DFT (r2SCAN) run on Sr-Mg-Ga compound SrMg3Ga2 [C2/m, #12] finished: interband ε2 (0.5 eV) = 47, interband ε2 (0.75 eV) = 38, interband ε2 (1 eV) = 31, interband ε2 (1.25 eV) = 31, interband ε2 (1.5 eV) = 24, interband ε2 (2 eV) = 22
DFT (r2SCAN) run on Cu-Au-Zn compound CuAu5Zn4 [P4/mmm, #123] finished: interband ε2 (3 eV) = 8.3, interband ε2 (5 eV) = 4.0